Simulation summary

At the LAK on r²SCAN geometries level, a Zn atom (bonded to 5 O; 2.53 Å from the defect) at an O vacancy holding two H (charge +2; as one H on metal and a hydroxyl; the missing O was bonded to 2 In and 1 Ga; nearest metals Ga at 1.8 Å, In at 2.4 Å, Zn at 2.9 Å, In at 3.0 Å and In at 3.7 Å) in non-crystalline InGaZnO4 formed by cooling at 270 kelvin per picosecond (remark: such values missed their lab check; a learned potential made the glass) shows a ⁶⁷Zn NQCC (C_Q) of 12.7 MHz. According to transition-state theory on rev-vdW-DF2//r²SCAN+rVV10, the reaction Cl* + PH3 → PH2* + HCl on Cl-passivated Si(100)-2×1 with each dimer atom bonded to one Cl (1.18 nm² slab cell, gas phase at 10 Pa) (remark: this method missed its lab check on sticking probabilities) has a log10(r_net / s⁻¹) per site at 150 °C, competing reactions neglected of -8.3, a log10(r_net / s⁻¹) per site at 250 °C, competing reactions neglected of -6.6, a log10(r_net / s⁻¹) per site at 350 °C, competing reactions neglected of -5.3 and a log10(r_net / s⁻¹) per site at 450 °C, competing reactions neglected of -4.4. At the one-shot HSE06 on r²SCAN+rVV10 orbitals and geometries level, a substrate-free HfO2 film with a thickness of 8 cation layers, cut parallel to the (101) plane of the polar Pca21 crystal (polar direction c, strained +3% along both in-plane directions, compensating ions added per 39 Å² cell: 1 OH⁻ on the positive side, 1 H⁺ on the negative side) (remark: not checked against measurements; sensitive to the arrangement of H) shows an ionisation energy minus that of the adsorbate-free film (taken from the bulk valence band edge, mean of both sides) of 0.17 eV. According to r²SCAN on r²SCAN+rVV10 geometries, a Co atom (in C3H2CoNO4; bonded to H, 3 C and N, and to Ru of the surface) of reacted Co(CO)3(NO) (turned into C3HCoNO4 (with H from the slab, on H and Ru)) on Ru(0001) fully covered with fcc-site H (surface coverage 0.99 nm⁻²) (remark: other products may be lower) has a Q_Bader of Co (ground state) of 0.66 e, a final-state partial charge on Co from Bader analysis, including the charge of the core hole of 0.50 e and an increase in the adsorbate's Bader electron population with the core hole (an overestimate of the charge transfer) of 0.89. According to RPBE at r²SCAN's lattice, N on O's site next to Zr on Si's site in alpha-quartz SiO2 (P3221) (charge +2, C1 symmetry) has a N–O bond length at the defect of 1.341 Å. According to ωB97X-D3(BJ), gaseous IrMeF (name: fluoro(methyl)iridium) (remark: a ground state's spin is unsure) has an Ir partial atomic charge (Hirshfeld) of 0.23 e, a net Hirshfeld charge on the Me ligand of 0.04 e, a F partial atomic charge (Hirshfeld) of -0.27 e, a Hirshfeld spin on Ir of 0.99, a methyl Hirshfeld spin population of 0.00 and a Hirshfeld spin on F of 0.01. At the transition-state theory on optB88-vdW//r²SCAN+rVV10 level, tricarbonyl(cycloheptatriene)molybdenum adsorbed on a full inhibitor layer of acetylacetone (enol) (bound by Hacac → C5H7O2* + ½ H2; 3.3 per nm²) on bare Mo(110) (1.54 nm² cell, gas at 10 Pa) (remark: not checked against measurements; with estimated vibrations) shows a log10 θeq of the intact molecule at 250 °C, neglecting reactions of -7.1. At the scalar-relativistic LDA level, an isolated pair of neutral Sb and La atoms (lowest electronic state found, head-on collision, by centre-of-mass energy) (remark: not checked against measurements) shows a classical turning point at 1000 eV of 0.741 Å and a classical turning point at 3000 eV of 0.534 Å. At the optB88-vdW//rev-vdW-DF2 level, the Langmuir-Hinshelwood step hfac* + HCOOH* → Hhfac* + HCOO* on Ir(211) (Hhfac: hexafluoroacetylacetone (enol), hfac: hexafluoroacetylacetonate) (remark: not checked against measurements) shows a ΔE_rxn (species adsorbed separately) of -0.79 eV. According to PW6B95-D3(BJ)//ωB97X-D3(BJ), the gas-phase reaction Ru(EtCp)(dmpd) + Si(OH)4 → Ru(OSi(OH)3)(dmpd) + EtCpH (second reactant: a molecular model of a silanol, in a model with no Si-H; surface modeled: silica; EtCpH: 1-ethylcyclopentadiene, dmpd: 2,4-dimethylpentadienyl) (remark: not checked against measurements; the saddle lies below the separated products; part of the path wasn't followed, so the barrier may be higher) has an activation enthalpy at 298 K relative to the separated reactants on the singlet surface of 149.8 kJ/mol. According to HSE06 on r²SCAN geometries, a Zn atom (with a share of the trapped electrons; neighbours O at 1.83 and 2.14 Å; nearest metal Ga at 2.35 Å; 1.29 Å from the defect) at an O vacancy (charge 0; the missing O was bonded to 1 Ga and 2 Zn; nearest metals Zn at 1.3 Å, Ga at 1.8 Å, Zn at 2.8 Å, Ga at 3.0 Å and Zn at 3.1 Å) in gallium zinc oxide (amorphous, 2 Ga per 1 Zn) (remark: such values missed their lab check; a learned potential made the glass; includes a lasting rearrangement of the glass) has a ⁶⁷Zn NQCC (C_Q) of -53.5 MHz and an electric-field-gradient (EFG) asymmetry η of 0.79. At the DFT (r2SCAN) level, orthorhombic titanium disilicide (#70) (C54, b < a < c, uniaxial strain ⊥ (001), transverse lattice vectors fixed) (remark: past the first instability in r2SCAN) shows an interatomic distance of the most elongated Ti-Si neighbor pair at 12% strain in tension of 2.774 Å, an interatomic distance of the most elongated Ti-Si neighbor pair at 15% strain in tension of 2.833 Å, an interatomic distance of the most elongated Ti-Si neighbor pair at 18% strain in tension of 2.890 Å, an interatomic distance of the most elongated Ti-Si neighbor pair at 21% strain in tension of 2.945 Å, an interatomic distance of the most elongated Ti-Si neighbor pair at 24% strain in tension of 3.001 Å and an interatomic distance of the most elongated Ti-Si neighbor pair at 27% strain in tension of 3.057 Å. According to CCSD(T)//ωB97X-D3(BJ), the gas-phase dissociative ionization e⁻ + ZrCpH3 → ZrH3⁺ + Cp + 2 e⁻ (remark: not checked against measurements) has a 0 K thermochemical threshold energy of 12.24 eV. At the HSE06-D3(BJ)//r²SCAN+rVV10 level, the reaction CH4(g) → CH3* + H* (dissociative adsorption; CH3 goes to the Ga adatom and H to the N rest atom) at an adatom and the nearest rest atom (bare Ga and bare N) on clean GaN(000-1)-2×2 with Ga adatoms (1.05 nm² cell) (remark: r2SCAN+rVV10 missed its lab check on barriers) shows an activation energy with respect to the adsorbed reactant of 0.98 eV, a ΔE‡ measured from the infinitely separated reactants of 0.74 eV, a reverse barrier of 3.50 eV and a ΔE‡_overall, largest rise from any state to a subsequent one of 0.98 eV. According to rev-vdW-DF2, Al(CH2CHCH2)Cl(ads) on IrAl(110) with Al/Ir termination (remark: this method missed its lab check) has a formation energy relative to Al(s), CH4(g), HCl(g) and H2(g) of -0.55 eV. At the r²SCAN+rVV10 level, the band of the rock of NH2 bonded to Al (2 modes per cell) at the reacting site before the step N-H* + SiMe3(NMe2) → N-SiMe3* + HNMe2 on AlN(10-10), with one NH2 on each top Al and one H on each top N (0.9 nm² cell) (remark: less sure, as it couples to atoms that were held) shows a band composition (share of the assigned motion) of 77 %.